Simulation summary

When MgO:Be (rock salt, 6 Be_Mg in 16 f.u.) (most stable configuration found, fully relaxed, P1 symmetry, pseudocubic a ≤ b ≤ c, clamped single-domain values at 0 K) is calculated with DFT-PBEsol (remark: the same calculation in r2SCAN+rVV10 missed its lab check; the rock-salt cell is probably only metastable; the rock-salt cell is far from its ideal form; r2SCAN+rVV10 misses the rise in permittivity seen in real (Be,Mg)O films), the highest principal static permittivity is 24.5.